ordered Cd$_{0.25}$Zn$_{0.75}$S [P$\bar{4}$3m] by the Wannier-Mott model (on r²SCAN's masses and permittivity) (remark: by the Wannier-Mott model) → calculated binding energy of the exciton associated with the optical gap 0.06 eV
Pb$_3$TiO$_6$ [Cmc2$_1$] by r²SCAN+rVV10 → calculated E$_g$ (direct) 1.52 eV
hexagonal Y$_2$O$_2$S by optB86b-vdW → density 4.93 g/cm^3, energy above the convex hull of competing phases -102 meV/atom; vs expt.: density 4.86 g/cm³ (trigonal, 293 K)
Y$_4$CuS$_3$ [Cmmm] by r2SCAN → average volume per atom 21.7 A^3/atom